Q: What does PBEsol give for SrSbNO2 in I4/mcm?
A: The lattice parameter a is 5.695 Å, the lattice parameter c is 8.042 Å, the density is 6.504 g/cc and the average nearest-neighbor distance ⟨dNN⟩ is 2.141 Å.

Task: estimate the PBE result for CuNi2Pt in P-6m2.
Answer: net spin moment 0.33 μ_B/atom